DFT results

Task: estimate the r²SCAN ΔSCF on r²SCAN+rVV10 geometries result for a Ru atom (in a molecule with no bond to the surface; bonded to 7 C) of intact adsorbed tricarbonyl(1,3-cyclohexadiene)ruthenium on am-Al2O3 with a surface OH concentration of 7.2 per nm² (surface concentration Γ = 0.90 nm⁻²) (remark: its lab check passed, but had no case like this; one small patch, and a learned potential made the glass; the surface is metastable, as it has a lower form; its calibration, in a metal, may not carry over; less sure for a transition metal in a compound).
Answer: Ru 3d5/2 core-level binding energy (CLBE, from the surface's pre-adsorption vacuum level, aligned to one measured peak) 287.25 eV

Q: What does PBEsol ΔSCF on r²SCAN+rVV10 geometries give for a surface Ru atom (bonded to H, O and 9 Ru, and to Si of the adsorbate; 1.0 Å below the adsorbate-free surface's top heavy atom) beside intact adsorbed SiH2(NEt2)2 on (2×2)-O_hcp/Ru(0001) at θ_O = 0.25 (surface concentration Γ = 0.57 nm⁻²) (remark: its lab check passed, but had no case like this; partly dissociated, with a bond stretched by over 18%; at best metastable, as a reacted form is lower; a bond of the surface opens)?
A: The Ru 3d5/2 core-level binding energy (CLBE, Fermi-level reference, aligned to one measured peak) is 280.14 eV and the Ru 3d5/2 BE shift from the substrate signal is 0.14 eV.

Q: What does RPBE ΔSCF on r²SCAN+rVV10 geometries give for a Ru atom (in C8H10O2Ru; bonded to 6 C, and to O of the surface) of the adsorbed product of the step Ru(dmbd)(CO)3 → Ru(dmbd)(CO)2* + CO* (dmbd = 2,3-dimethylbutadiene) on (2×2) phase of fcc-site O on Pt(111) at 1/4 ML coverage (surface concentration Γ = 0.94 nm⁻²) (remark: its lab check passed, but had no case like this; the program warned about the relaxation's electronic state; its calibration, in a metal, may not carry over; the product may have lower forms; less sure for a transition metal in a compound)?
A: The Ru 3d5/2 core-level binding energy (CLBE, Fermi-level reference, aligned to one measured peak) is 280.51 eV.

Task: estimate the HSE06 ΔSCF on r²SCAN+rVV10 geometries result for a Ru atom (bonded to 4 O, and to As of the surface) of intact adsorbed RuO4 on clean GaAs(110) surface (surface concentration Γ = 0.74 nm⁻²) (remark: its lab check passed, but had no case like this; partly dissociated, with a bond stretched by over 18%; its calibration, in a metal, may not carry over; a bond of the surface opens; less sure, as electrons probably drifted into a level that the hole pulls down; functionals disagree widely; less sure for a transition metal in a compound).
Answer: Ru 3d5/2 core-level binding energy (CLBE, from the surface's pre-adsorption vacuum level, aligned to one measured peak) 288.80 eV